formula & method & remark & nearest-neighbor Os distance at the saddle point of the minimum-barrier hop [Å] & vertical distance above the clean surface's outermost atom at the saddle of the minimum-barrier hop [Å] & Bader charge at the saddle point of the lowest-barrier hop [e] & Hirshfeld spin moment (absolute value) of the diffusing adatom at the top of the lowest hopping barrier [μB] \\
\hline
a single Cr adatom on Os(0001) & r2SCAN+rVV10 & functionals disagree on its spin & 2.54 & 2.11 & 0.70 & 4.14 \\